Computed values

A Zn atom (neighbours O at 1.94, 1.95, 2.02 and 2.06 Å; nearest metal Ga at 3.03 Å; 3.72 Å from the defect) at an O vacancy holding one H (charge 0; as H on metal; the missing O was bonded to 4 In; nearest metals In at 2.2 Å, In at 2.3 Å, In at 2.6 Å, In at 2.7 Å and Ga at 3.6 Å) in underdense amorphous InGaZnO$_4$ of density 5.53 g/cm³ was studied in HSE06 on r2SCAN geometries (remark: not checked against measurements; a learned potential made the glass; the isotropic part lacks core polarization; this form is never the stable one in HSE06), where its ⁶⁷Zn Fermi contact coupling constant equals 11.3 MHz, its zinc-67 principal hyperfine parameter A of smallest magnitude equals 10.4 MHz, its ⁶⁷Zn hyperfine principal value (intermediate in magnitude) equals 10.7 MHz and its ⁶⁷Zn hyperfine principal value (largest in magnitude) equals 12.9 MHz.
A Zn atom (neighbours O at 2.07, 2.08, 2.08 and 2.20 Å; H at 1.83 Å; nearest metal Zn at 3.10 Å; 1.72 Å from the defect) at an O vacancy holding one H (charge 0; as H on metal; the missing O was bonded to 2 Ga and 1 Zn; nearest metals Zn at 1.7 Å, Ga at 2.1 Å, Ga at 2.5 Å, Ga at 3.0 Å and Ga at 3.2 Å) in non-crystalline Ga-Zn oxide of metal composition Ga:Zn = 2:1 was studied in LAK on r2SCAN geometries (remark: not checked against measurements; a learned potential made the glass; it may ionize in a larger cell; the isotropic part lacks core polarization; this form is never the stable one in HSE06), where its ⁶⁷Zn Fermi contact coupling constant equals 93.0 MHz, its zinc-67 principal hyperfine parameter A of smallest magnitude equals 90.0 MHz, its ⁶⁷Zn hyperfine principal value (intermediate in magnitude) equals 90.0 MHz and its ⁶⁷Zn hyperfine principal value (largest in magnitude) equals 98.0 MHz.
Within r²SCAN, a Zn atom (neighbours O at 1.92, 1.95, 2.15 and 2.37 Å; nearest metal In at 2.81 Å; 1.94 Å from the defect) at an O vacancy with one H 2.8 Å away (charge 0; as H on metal; the missing O was bonded to 2 In, 1 Ga and 1 Zn; the metals nearest to the vacant site are In at 1.2 Å, Zn at 1.9 Å, Ga at 2.5 Å, In at 3.2 Å and Zn at 3.4 Å) in amorphous phase of In-Ga-Zn-O with 1:3:6 cation stoichiometry (remark: not checked against measurements; a learned potential made the glass; it may ionize in a larger cell; the isotropic part lacks core polarization; this form is never the stable one in HSE06) is found to have a ⁶⁷Zn Fermi contact coupling constant of 128 MHz, a zinc-67 principal hyperfine parameter A of smallest magnitude of 121 MHz, a ⁶⁷Zn hyperfine principal value (intermediate in magnitude) of 125 MHz and a ⁶⁷Zn hyperfine principal value (largest in magnitude) of 138 MHz.
Within r²SCAN, a Zn atom (neighbours O at 1.87, 1.90 and 1.96 Å; nearest metal In at 2.80 Å; 2.21 Å from the defect) at an O vacancy with one H 3.1 Å away (charge 0; as H on metal; the missing O was bonded to 2 Ga and 1 Zn; the metals nearest to the vacant site are In at 1.9 Å, Zn at 2.2 Å, Ga at 2.7 Å, In at 3.0 Å and Ga at 3.1 Å) in amorphous phase of In-Ga-Zn-O with 1:1:2 cation stoichiometry (remark: not checked against measurements; a learned potential made the glass; it may ionize in a larger cell; the isotropic part lacks core polarization; this form is never the stable one in HSE06) is found to have a ⁶⁷Zn Fermi contact coupling constant of 54.4 MHz, a zinc-67 principal hyperfine parameter A of smallest magnitude of 48.6 MHz, a ⁶⁷Zn hyperfine principal value (intermediate in magnitude) of 50.3 MHz and a ⁶⁷Zn hyperfine principal value (largest in magnitude) of 64.2 MHz.
Within HSE06 on r2SCAN geometries, a Zn atom (neighbours O at 1.88, 1.92 and 2.03 Å; nearest metal Zn at 2.64 Å; 1.77 Å from the defect) at an O vacancy with one H 2.3 Å away (charge 0; as H on metal; the missing O was bonded to 1 In and 3 Zn; the metals nearest to the vacant site are Zn at 1.7 Å, Zn at 1.8 Å, Zn at 1.8 Å, In at 2.3 Å and Ga at 3.6 Å) in amorphous phase of In-Ga-Zn-O with 1:1:4 cation stoichiometry (remark: not checked against measurements; a learned potential made the glass; it may ionize in a larger cell; the isotropic part lacks core polarization; this form is never the stable one in HSE06) is found to have a ⁶⁷Zn Fermi contact coupling constant of 131 MHz, a zinc-67 principal hyperfine parameter A of smallest magnitude of 120 MHz, a ⁶⁷Zn hyperfine principal value (intermediate in magnitude) of 124 MHz and a ⁶⁷Zn hyperfine principal value (largest in magnitude) of 150 MHz.